crystal; symmetry; functional; calculated bandgap energy [eV]
Bi1 La1 O2 Te1; I4mm; HSE06; 1.45